DFT results

| Compound | Symmetry | Case | Method | Work function [eV] |
|---|---|---|---|---|
| WRhPt | #107 | (110) facet, 9.7 Å thin film | r²SCAN | 4.89 |
| Ta2MoMn | #123 | (110) facet, 11.0 Å thin film | rev-vdW-DF2 | 4.78 |